Formula  Space group  Case  Method  Computed band gap [eV]  observed
rock salt NZr  -  (110) biaxial strain, ε = -0.8%  r2SCAN+SOC  0.0  unstrained NZr (NaCl type, Fm-3m): band gap = 0 eV (a metal, no gap)
GeSe2  No. 122  -  DD-r2SCANH  2.9  GeSe2 (amorphous): optical gap = 2.25 eV
TiZr5  No. 12  -  hybrid DFT (HSE06)  0.0  -
HfVI6  C2/m  -0.75% biaxial strain in the (0001) plane  r2SCAN+D3(BJ)  1.4  -